DFT (LDA) predicts that rutile TiO2 codoped with 1 Sc_Ti and 1 Sb_Ti per 16 f.u. (lowest arrangement found, stress-free, space group Fmmm, the ideal rutile cell's axes a ≤ b, single domain at 0 K and fixed strain) (remark: the same calculation in r2SCAN+rVV10 missed its lab check; a very soft mode makes the permittivity uncertain along one axis; functionals disagree over twofold along one direction; functionals disagree on whether it's polar; undoped rutile TiO2 comes out much too soft) has a minimum eigenvalue of the total (electronic + ionic) dielectric tensor of 351, a middle eigenvalue of the static dielectric tensor of 458 and a static dielectric constant εs (largest principal component) of 2790.

DFT (LDA) predicts that the 8-formula-unit SrTiO3 perovskite supercell with 6 Nd substituted for Sr and 6 Al for Ti (one quasi-random cell, stress-free, space group Amm2, pseudocubic axes a ≤ b ≤ c, single domain at 0 K and fixed strain) (remark: the same calculation in r2SCAN+rVV10 missed its lab check; omits the quantum motion that keeps real SrTiO3 non-polar) has a minimum eigenvalue of the total (electronic + ionic) dielectric tensor of 20.3, a middle eigenvalue of the static dielectric tensor of 29.9 and a static dielectric constant εs (largest principal component) of 33.4.

r²SCAN+rVV10 with PBEsol's Born charges and ε∞ predicts that rutile TiO2 codoped with 1 Ga_Ti and 1 P_Ti per 16 f.u. (configuration: lowest energy found, geometry: stress-free, space group: P1, axes: ideal rutile with a ≤ b, single domain, 0 K, fixed strain) (remark: this method missed its lab check; the rutile cell can't hold a distortion that may lower it; the cell is polar, so this may be a frozen ferroelectric's response; undoped rutile TiO2 comes out much too soft) has a minimum eigenvalue of the total (electronic + ionic) dielectric tensor of 123, a middle eigenvalue of the static dielectric tensor of 128 and a static dielectric constant εs (largest principal component) of 181.

DFT-PBEsol predicts that a perovskite SrTiO3/CaTiO3 (110) superlattice (1 and 3 cation planes in turn, stress-free, space group Pcc2, pseudocubic axes a ≤ b, single domain at 0 K and fixed strain) (remark: the same calculation in r2SCAN+rVV10 missed its lab check; the cell is polar, so this may be a frozen ferroelectric's response; omits the quantum motion that keeps real SrTiO3 non-polar) has a minimum eigenvalue of the total (electronic + ionic) dielectric tensor of 44.5, a middle eigenvalue of the static dielectric tensor of 188 and a static dielectric constant εs (largest principal component) of 192.

r²SCAN+rVV10 with PBEsol's Born charges and ε∞ gives rutile TiO2 with 3 B for Ti and 1 interstitial B in 12 formula units (lowest arrangement found, stress-free, space group P1, the ideal rutile cell's axes a ≤ b, single domain at 0 K and fixed strain) (remark: this method missed its lab check; the rutile cell is partly reconstructed; the rutile cell can't hold a distortion that may lower it; the cell is polar, so this may be a frozen ferroelectric's response; undoped rutile TiO2 comes out much too soft) a minimum eigenvalue of the total (electronic + ionic) dielectric tensor of 35.7, a middle eigenvalue of the static dielectric tensor of 37.5 and a static dielectric constant εs (largest principal component) of 57.7.

DFT (LDA) predicts that perovskite BaZrO3 with 1 In for Zr and 1 Ta for Zr in 8 formula units (lowest arrangement found, stress-free, space group P-1, pseudocubic axes a ≤ b ≤ c, single domain at 0 K and fixed strain) (remark: the same calculation in r2SCAN+rVV10 missed its lab check; its symmetry isn't settled) has a minimum eigenvalue of the total (electronic + ionic) dielectric tensor of 44.9, a middle eigenvalue of the static dielectric tensor of 48.9 and a static dielectric constant εs (largest principal component) of 51.8.